First-principles data

| Compound | Case | Method | Remark | Result |
|---|---|---|---|---|
| amorphous In-Ga-Zn-O (In:Ga:Zn = 3:1:2) | O atom (bonded to 1 In, 1 Ga and 2 Zn; 2.89 Å from the defect) at an O vacancy (charge +2; the missing O was bonded to 1 In, 2 Ga and 1 Zn; nearest metals Zn at 2.2 Å, Ga at 2.3 Å, Ga at 2.4 Å, In at 2.5 Å and Zn at 3.4 Å) | LAK on r2SCAN geometries | such values missed their lab check; a learned potential made the glass | ¹⁷O quadrupole coupling C_Q (eQV_zz/h) -2.80 MHz |
| O-covered Rh(111) at a coverage of 24.1 O atoms/nm², starting from the clean surface | removal of one surface atom as RhO2(g), lateral cell area of 0.75 nm² | r2SCAN+rVV10 | not checked against measurements; a rebuilt layer, which a real surface needn't reach; an upper bound; r2SCAN+rVV10's magnetism here may be an artefact | removal energy at the easiest site found, with any ligands taken from the surface 6.69 eV |